| compound | symmetry | theory | remark | elastic modulus C13 [GPa] | elastic modulus C33 [GPa] | elastic modulus C44 [GPa] | largest single-site spin moment (m_max) [μ_B] | ν_VRH | aggregate compressional wave velocity VP [km s⁻¹] |
|---|---|---|---|---|---|---|---|---|---|
| CrPt4 | I4/m | DFT-PBEsol | not the ground state | 204.3 | 360.5 | 145.8 | 1.438 | 0.307 | 4.644 |